Compound & Space group & Case & Theory & Result \\
\hline
YScIn$_2$N$_4$ & Pmm2, No. 25 & - & HSE06 & computed E$_g$ 2.48 eV \\
Rb$_2$TlInO$_4$ & P2/m, No. 10 & (010) biaxial strain, ε = -2% & r2SCAN+D3(BJ)-ATM & energy difference ΔE with respect to the unstrained lattice 6.666 meV per atom; half-trace of the in-plane stress tensor (compression negative) -3.385 GPa \\
MnCu$_2$SiS$_4$ & Pmn2$_1$, No. 31 & - & r2SCAN & magnetic moment 0.62 μB/atom \\
titanium nitride bromide (TiNBr) & R-3m, No. 166 & lattice parameters set to ZrNBr values & PBEsol+DMFT & maximum PM-phase persistent d-shell moment 0.009 Bohr magnetons; instantaneous d-shell moment (maximum over sites) 1.322 Bohr magnetons \\